DFT results

According to transition-state theory on optB88-vdW//r2SCAN+rVV10, the reaction HfCp2Me2 → Hf(C5H5)Me2* + C5H5* (HfCp2Me2 = bis(cyclopentadienyl)dimethylhafnium) at a full inhibitor layer of acetic acid (bound by AcOH → C2H3O2* + ½ H2; 7.6 per nm²) on bare Ru(0001) (1.57 nm² cell, gas at 10 Pa) (remark: not checked against measurements; a structure isn't fully relaxed; a surface atom is drawn up, over an unknown barrier; from a constrained structure, not a true saddle; the inhibitors move aside, over an unknown barrier; the top may be a constrained point on the way into the layer; with estimated vibrations) has a log10 of the surface reaction rate constant relative to the adsorbed state, k in s⁻¹, T = 250 °C of -50.7.
At the rev-vdW-DF2//r2SCAN+rVV10 level, the reaction [C5H4N]* + Mo(CO)6 → [C5H4N]Mo(CO)5* + CO at a full inhibitor layer of pyridine (bound by pyridine → C5H4N* + ½ H2; 4.5 per nm²) on clean TiN(100) surface (1.78 nm² periodic slab model) (remark: not checked against measurements; from a constrained structure, not a true saddle) shows an energy of the transition state with respect to the separated reactants of 5.25 eV.
At the transition-state theory on rev-vdW-DF2//r2SCAN+rVV10 level, the reaction WCl4* + H2 → WHCl3* + HCl on Cu2O(100) with 5.6 bridging OH per nm² (a model of copper's native oxide), carrying the product of O-H* + WCl5 → O-WCl4* + HCl (1.43 nm² cell, gas at 10 Pa) (remark: not checked against measurements) shows a log10(net TOF / s⁻¹) at 150 °C, without competing reactions of -11.9, a log10(net TOF / s⁻¹) at 250 °C, without competing reactions of -8.9, a log10(net TOF / s⁻¹) at 350 °C, without competing reactions of -6.8 and a log10(net TOF / s⁻¹) at 450 °C, without competing reactions of -5.3.
At the transition-state theory on optB88-vdW//r2SCAN+rVV10 level, HfCl4 adsorbed on a full inhibitor layer of octylphosphonic acid (bound by OctPO3H2 → PC8H18O3* + ½ H2; 5.4 per nm²), less one molecule per cell, on bare Cu(111) (1.48 nm² cell, gas at 10 Pa) (remark: not checked against measurements; the reference layer relaxed to a lower form; with estimated vibrations) shows a base-10 logarithm of the equilibrium fractional coverage of the intact adsorbate at 250 °C, without reactions of -9.0.
According to transition-state theory on optB88-vdW//r2SCAN+rVV10, GaCl3 adsorbed on a full inhibitor layer of aniline (bound by aniline + OH* → C6H6N* + H2O; 4.5 per nm²) on a-Al2O3 with an OH site density of 7.2 sites/nm² (1.11 nm² periodic slab model) (remark: not checked against measurements; one patch of a glass that a learned potential made; the slab has a lower form; with estimated vibrations) has a log10[k_des,mol (s⁻¹)] at 150 °C of 12.4.
According to transition-state theory on optB88-vdW//r2SCAN+rVV10, MoO2Cl2 adsorbed on a full inhibitor layer of aniline (bound by aniline → C6H6N* + ½ H2; 3.4 per nm²), less one molecule per cell, on clean tungsten-terminated WC(0001) (0.88 nm² periodic slab model) (remark: not checked against measurements; the layer has a lower form; with estimated vibrations) has an Arrhenius E_des for intact molecular desorption at 400 °C of 4.25 eV, a log10[k_des,mol (s⁻¹)] at 250 °C of -22.5, a log10[k_des,mol (s⁻¹)] at 400 °C of -13.4 and a log10[k_des,mol (s⁻¹)] at 550 °C of -7.6.
At the r2SCAN+rVV10 level, the reaction C4H9S* + H* → BuSH at a full inhibitor layer of butanethiol (bound by BuSH + NH2* → C4H9S* + NH3; 3.8 per nm²) on aminated m-HfO2(001) with 3.8 bridging NH2/nm² and 3.8 bridging OH/nm² (1.06 nm² periodic slab model) (remark: this method missed its lab check on layers' densities and losses; a lower path may exist; the slab has a lower form) shows an energy barrier to reaction of 1.10 eV.
According to transition-state theory on r2SCAN+rVV10 (no better than guessing on published processes), the initial uptake of bis(ethylcyclopentadienyl)ruthenium with no inhibitor on disordered RuO2 layer on Ru(0001), with 3.8 OH per nm² (a model of ruthenium's native oxide) versus methylated amorphous SiO2 (a model of SiOCH), with 2.8 Si-CH3 and 1.4 OH per nm² (precursor partial pressure 10 Pa) (remark: this method missed its lab check on sticking probabilities; first steps on ideal surfaces, not a film's selectivity; one patch of a glass that a learned potential made; the limits are for a further step that takes 1 s or no time; the slab may have a lower form; this approach missed its lab check on selectivity; uptake on SiOCH may be too high; uptake on oxidised Ru is rough) has a lower end of the estimated range of log10 of the oxidised Ru versus SiOCH uptake-rate ratio at 150 °C of 18.7, a lower end of the estimated range of log10 of the oxidised Ru versus SiOCH uptake-rate ratio at 350 °C of 12.0, an upper bound on log10(r_ox-Ru/r_SiOCH) at 150 °C of 22.7 and an upper bound on log10(r_ox-Ru/r_SiOCH) at 350 °C of 14.4.
According to transition-state theory on rev-vdW-DF2//r2SCAN+rVV10, the reaction O-H* + MoO2Cl2 → O-MoO2Cl* + HCl at a full inhibitor layer of butanethiol (bound by BuSH + OH* → C4H9S* + H2O; 5.7 per nm²), less one molecule per cell, on wurtzite CoO(0001) with 5.7 bridging OH per nm² (a model of cobalt's native oxide) (1.40 nm² cell, gas at 10 Pa) (remark: not checked against measurements; from a constrained structure, not a true saddle; its electronic state is in doubt; the top may be a constrained point on the way into the layer; this method nearly closes the oxide's gap; with estimated vibrations) has a log10(net TOF / s⁻¹) at 250 °C, without competing reactions of 0.6, a log10(net TOF / s⁻¹) at 400 °C, without competing reactions of 0.4 and a log10(net TOF / s⁻¹) at 550 °C, without competing reactions of 0.3.
According to transition-state theory on optB88-vdW//r2SCAN+rVV10, the reaction MoO2Cl2 → MoO2Cl* + Cl* at a full inhibitor layer of aniline (bound by aniline → C6H6N* + ½ H2; 3.0 per nm²), less one molecule per cell, on bare Rh(111) slab (supercell area 0.99 nm², p_gas = 10 Pa) (remark: not checked against measurements; its electronic state is in doubt; r2SCAN+rVV10's magnetism here may be an artefact; with estimated vibrations) has an Arrhenius activation energy at 400 °C, relative to the adsorbed state of 0.94 eV, a log10 of the surface reaction rate constant relative to the adsorbed state, k in s⁻¹, T = 400 °C of 6.2, a log10(k_−1/s⁻¹) for the reverse step at 400 °C of 11.7 and a log10 of the forward rate per site in s⁻¹ at 400 °C, ignoring the reverse reaction of 4.2.
According to transition-state theory on ωB97M-V//r2SCAN+rVV10, bis(cyclopentadienyl)ruthenium adsorbed on hydrogen-terminated silicon (110) surface with one H atom on each topmost Si (1.25 nm² periodic slab model) (remark: not checked against measurements) has an Arrhenius E_des for intact molecular desorption at 250 °C of 0.41 eV, a log10[k_des,mol (s⁻¹)] at 150 °C of 11.2, a log10[k_des,mol (s⁻¹)] at 250 °C of 12.2 and a log10[k_des,mol (s⁻¹)] at 350 °C of 12.8.
At the HSE06-D3(BJ)//r2SCAN+rVV10 level, the reaction O-H* + NiCp2 → O-Ni(C5H5)* + CpH (NiCp2 = bis(cyclopentadienyl)nickel) at a full inhibitor layer of (dimethylamino)trimethylsilane (bound by SiMe3(NMe2) + H* → SiC3H9* + C2H7N; 2.8 per nm²) on amorphous SiO2 with 4.1 OH per nm² (1.45 nm² cell) (remark: not checked against measurements; one patch of a glass that a learned potential made; the slab has a lower form) shows an energy of the transition state with respect to the separated reactants of 2.27 eV, a surface reaction barrier starting from the adsorbed state of 2.86 eV, a transition-state energy difference between the inhibited and uninhibited surfaces (inhibited − uninhibited, each at its best site) of 2.14 eV, a ΔE_rxn (separated reactants → adsorbed products) of 1.29 eV and a net reaction energy with reactants and products at infinite separation of 1.09 eV.
At the transition-state theory on optB88-vdW//r2SCAN+rVV10 level, the reaction HfCpCl3 → Hf(C5H5)Cl2* + Cl* (HfCpCl3 = trichloro(cyclopentadienyl)hafnium) on pristine cubic TaN(100), distorted (supercell area 1.54 nm², p_gas = 10 Pa) (remark: r2SCAN+rVV10 missed its lab check on sticking probabilities; a structure isn't fully relaxed; its electronic state is in doubt; the ideal slab's distortion is peculiar to this cell; the product can fall back, so it assumes a further step that takes 1 s) shows a log10(net TOF / s⁻¹) at 150 °C, without competing reactions of -2.0, a log10(net TOF / s⁻¹) at 250 °C, without competing reactions of -1.4, a log10(net TOF / s⁻¹) at 350 °C, without competing reactions of -1.1 and a log10(net TOF / s⁻¹) at 450 °C, without competing reactions of -0.8.
According to transition-state theory on r2SCAN+rVV10, the reaction Si-H* + MoO2Cl2 → Si-Cl* + MoHO2Cl on Si0.5Ge0.5(100)-(2×1) slab with one H adsorbed on each atom of the surface dimers (supercell area 1.22 nm², p_gas = 10 Pa) (remark: this method missed its lab check on sticking probabilities; one random arrangement of the alloy; with estimated vibrations) has a log10(net TOF / s⁻¹) at 150 °C, without competing reactions of -6.9, a log10(net TOF / s⁻¹) at 250 °C, without competing reactions of -5.7, a log10(net TOF / s⁻¹) at 350 °C, without competing reactions of -4.8 and a log10(net TOF / s⁻¹) at 450 °C, without competing reactions of -4.2.
At the transition-state theory on rev-vdW-DF2//r2SCAN+rVV10 level, the reaction [C4H9O3P]H* + Hf(NMe2)4 → [C4H9O3P]Hf(NMe2)3* + HNMe2 (Hf(NMe2)4 = tetrakis(dimethylamido)hafnium) at a full inhibitor layer of butylphosphonic acid (bound by BuPO3H2 + OH* → PC4H10O3* + H2O; 3.4 per nm²) on OH-terminated a-MoO3 (4.1 OH/nm²) as a model for molybdenum native oxide (supercell area 1.46 nm², p_gas = 10 Pa) (remark: not checked against measurements; a chelated product may be lower; an upper limit; its electronic state is in doubt; may be too low, as electrons probably enter the slab's coarsely sampled conduction band; one patch of a glass that a learned potential made; with estimated vibrations) shows an E_a,des of the gaseous product at 250 °C (Arrhenius) of 0.60 eV and a log10 k_des (k_des in s⁻¹) for the gaseous product at 250 °C of 9.2.
According to optB88-vdW//r2SCAN+rVV10, the reaction [C6H6N]* + MoF6 → F* + [C6H6N]MoF5* at a full inhibitor layer of aniline (bound by aniline → C6H6N* + ½ H2; 2.6 per nm²) on bare Mo(110) (1.54 nm² cell) (remark: not checked against measurements) has an energy of the transition state with respect to the separated reactants of -1.15 eV and a ΔE_rxn (separated reactants → adsorbed products) of -1.51 eV.
At the transition-state theory on r2SCAN+rVV10 level, (cyclopentadienyl)tris(dimethylamido)hafnium adsorbed on a full inhibitor layer of butyltrihydroxysilane (bound by Si(nBu)(OH)3 → SiC4H11O3* + ½ H2; 5.4 per nm²), less one molecule per cell, on bare W(110) slab (1.48 nm² periodic slab model) (remark: not checked against measurements; the reference layer relaxed to a lower form; with estimated vibrations) shows an Arrhenius E_des for intact molecular desorption at 250 °C of 0.64 eV, a log10 of the attempt frequency for molecular desorption in s⁻¹ at 250 °C of 19.1, a log10[k_des,mol (s⁻¹)] at 150 °C of 11.5 and a log10[k_des,mol (s⁻¹)] at 250 °C of 12.9.
According to transition-state theory on r2SCAN+rVV10, the reaction HfCl4 → HfCl3* + Cl* at a full inhibitor layer of aniline (bound by aniline → aniline*; 1.3 per nm²), less one molecule per cell, on bare Ir(111) slab (supercell area 1.59 nm², p_gas = 10 Pa) (remark: not checked against measurements; with estimated vibrations) has an Arrhenius activation energy at 250 °C, relative to the adsorbed state of 0.54 eV, a lg(A/s⁻¹) for the forward reaction of the adsorbed reactant, T = 250 °C of 13.1, a log10 of the surface reaction rate constant relative to the adsorbed state, k in s⁻¹, T = 250 °C of 7.9, a log10(k_−1/s⁻¹) for the reverse step at 250 °C of 10.2 and a log10 of the forward rate per site in s⁻¹ at 250 °C, ignoring the reverse reaction of 4.1.
According to r2SCAN+rVV10, H2 adsorbed on MoOCl4-reacted amorphous WO3 (4.1 OH/nm², tungsten native-oxide model), i.e. after O-H* + MoOCl4 → O-MoOCl3* + HCl (1.46 nm² periodic slab model) (remark: not checked against measurements; one patch of a glass that a learned potential made; the precursor's own reaction is doubtful; the reference surface relaxed to a lower form) has a molecular ΔE_ads (negative for binding) of -0.11 eV.
According to r2SCAN+rVV10, the reaction Hf(NEtMe)4 → C12H31HfN4* + H* (by C-H scission; Hf(NEtMe)4 = tetrakis(ethylmethylamido)hafnium) on amorphous RuO2 film on Ru(0001) bearing 3.8 OH/nm² (model of the native oxide on Ru) (1.57 nm² periodic slab model) (remark: this method missed its lab check on barriers; a lower, reacted state exists; a structure isn't fully relaxed; includes a change of the surface's moments; includes a rearrangement of the surface; one patch of a glass that a learned potential made) has a surface reaction barrier starting from the adsorbed state of 0.16 eV.
At the transition-state theory on rev-vdW-DF2//r2SCAN+rVV10 level, the reaction Mo(NMe2)3* + H2 → MoH(NMe2)2* + HNMe2 on AlN(0001), with NH2 on three in four of the top Al atoms and NH3 on the rest, carrying the product of N-H* + Mo(NMe2)4 → N-Mo(NMe2)3* + HNMe2 (supercell area 1.00 nm², p_gas = 10 Pa) (remark: not checked against measurements; its electronic state is in doubt; the polar slab has an unscreened field; the precursor's own reaction is doubtful; the reference surface relaxed to a lower form) shows an Arrhenius activation energy at 250 °C, relative to the adsorbed state of 1.23 eV, a log10 of the surface reaction rate constant relative to the adsorbed state, k in s⁻¹, T = 250 °C of -1.9 and a log10 of the reactive uptake coefficient at 250 °C of -14.3.
According to HSE06-D3(BJ)//r2SCAN+rVV10, H2 adsorbed on β-Si3N4(0001) with 6.0 OH and 6.0 NH per nm², carrying the product of O-H* + Mo(NMe2)4 → O-Mo(NMe2)3* + HNMe2 (1.50 nm² periodic slab model) (remark: not checked against measurements; a bond of the adsorbed molecule is much longer than in the gas; the precursor's own reaction is doubtful; the slab has a lower form) has a molecular ΔE_ads (negative for binding) of 0.22 eV.
At the ωB97M-V//r2SCAN+rVV10 level, tricarbonyl(2,3-dimethylbutadiene)ruthenium adsorbed on amorphous Si2N2O with 1.7 NH2, 3.4 OH and 3.4 NH per nm² (1.18 nm² cell) (remark: not checked against measurements; one patch of a glass that a learned potential made; the slab has a lower form) shows a molecular ΔE_ads (negative for binding) of -0.89 eV.